Calculated properties

formula; system; theory; remark; ionisation energy of occupied level 15, counted from the highest, degenerate levels grouped [eV]; ionisation energy of occupied level 17, counted from the highest, degenerate levels grouped [eV]
gaseous C2F5Br; name: bromopentafluoroethane; G0W0@ωB97X-D3(BJ)//ωB97X-D3(BJ); not checked against measurements; 39.1; 40.9